DFT results

| Crystal | Symmetry | System | lab value | Functional | Result |
|---|---|---|---|---|---|
| Li3BAs2Se8 | P1 | - | - | r²SCAN | D_calc 3.94 g/cc; E_coh 3.10 eV atom⁻¹ |
| Gd5Mn2O12 | C2/m | - | - | PBE | D_calc 7.16 g/cc; formation energy with respect to competing phases -12 meV atom⁻¹; E_coh 6.23 eV atom⁻¹; density of states at the Fermi level 0.37 per eV per atom |
| wurtzite magnesium selenide | P63mc | - | MgSe (cubic): density = 4.2 g/cm³; MgSe (phase not stated): cohesive energy = 662 kJ/mol (heats of formation) | r²SCAN | D_calc 3.26 g/cc; formation energy with respect to competing phases -728 meV atom⁻¹; E_coh 3.59 eV atom⁻¹ |
| LiCdMn2Se4 | I-4 | - | - | PBE | D_calc 4.48 g/cc; formation energy with respect to competing phases 69 meV atom⁻¹; E_coh 3.16 eV atom⁻¹; density of states at the Fermi level 0.40 per eV per atom |
| TmCrTeO6 | P-31c | - | - | r2SCAN+U | D_calc 6.87 g/cc; formation energy with respect to competing phases -9 meV atom⁻¹ |
| Pr2Pd6B | Fm-3m | - | - | r2SCAN+rVV10 | D_calc 10.12 g/cc; formation energy with respect to competing phases 10 meV atom⁻¹; density of states at the Fermi level 1.22 per eV per atom |
| Cs2MnTe2 | Ibam | - | - | r2SCAN+rVV10 | D_calc 4.47 g/cc; formation energy with respect to competing phases -33 meV atom⁻¹; E_coh 3.12 eV atom⁻¹ |
| CuFe3O6 | R3 | - | - | r²SCAN | D_calc 5.54 g/cc; formation energy with respect to competing phases 15 meV atom⁻¹; E_coh 4.90 eV atom⁻¹ |
| Cs3NiO2 | Pnnm | - | - | r2SCAN+rVV10 | D_calc 4.97 g/cc; E_coh 3.31 eV atom⁻¹ |
| Ba3TaSe5 | P63/mcm | - | - | r²SCAN | D_calc 6.33 g/cc; formation energy with respect to competing phases 158 meV atom⁻¹; E_coh 4.72 eV atom⁻¹; density of states at the Fermi level 0.36 per eV per atom |
| NaCo3CrS5 | R3m | - | - | r²SCAN | D_calc 3.81 g/cc; formation energy with respect to competing phases 30 meV atom⁻¹; E_coh 4.13 eV atom⁻¹ |
| Mn2FeSi | I-4m2 | - | - | r²SCAN | D_calc 6.76 g/cc; E_coh 4.17 eV atom⁻¹; density of states at the Fermi level 0.43 per eV per atom |
| YAsOCl | P-3m1 | - | - | r2SCAN+rVV10 | D_calc 4.20 g/cc; formation energy with respect to competing phases 24 meV atom⁻¹; E_coh 5.50 eV atom⁻¹ |
| ReCl5 | C2/c | - | ReCl5 (monoclinic, P21/c): density = 3.9 g/cm³ | r2SCAN+rVV10 | D_calc 4.21 g/cc; E_coh 3.26 eV atom⁻¹ |
| NaAgAs2S4 | P1 | - | - | r²SCAN | D_calc 3.84 g/cc; E_coh 3.10 eV atom⁻¹ |
| Cs4NaBr3 | Im-3m | - | - | r2SCAN+rVV10 | D_calc 3.83 g/cc; E_coh 2.50 eV atom⁻¹ |
| Li2ScCuAs2 | P3m1 | - | - | r²SCAN | D_calc 4.91 g/cc; formation energy with respect to competing phases 23 meV atom⁻¹; E_coh 3.70 eV atom⁻¹ |
| KN3 | P4/mmm | - | KN3 (body-centred tetragonal, I4/mcm): density = 2.04 g/cm³ | r²SCAN | D_calc 1.96 g/cc; formation energy with respect to competing phases 25 meV atom⁻¹; E_coh 3.97 eV atom⁻¹ |
| Ra2AcBiO6 | I4/m | - | - | r²SCAN | D_calc 8.95 g/cc; E_coh 5.08 eV atom⁻¹ |
| cesium tetrabromopalladate(II) (Cs2PdBr4) | Cmce | no spin | - | r2SCAN+rVV10 | D_calc 4.59 g/cc; E_coh 3.09 eV atom⁻¹ |
| LiMn4O5 | P2 | - | - | r2SCAN+U | D_calc 4.16 g/cc |
| CsPdCrF6 | I-4m2 | - | - | PBE | D_calc 3.57 g/cc; formation energy with respect to competing phases 107 meV atom⁻¹; E_coh 3.89 eV atom⁻¹; density of states at the Fermi level 1.02 per eV per atom |
| Y2NiO4 | I4/mmm | - | - | r²SCAN | D_calc 6.01 g/cc; formation energy with respect to competing phases 194 meV atom⁻¹; E_coh 6.37 eV atom⁻¹ |
| Ca2YRuO6 | P21 | - | - | r²SCAN | D_calc 4.81 g/cc; formation energy with respect to competing phases 9 meV atom⁻¹; E_coh 5.89 eV atom⁻¹ |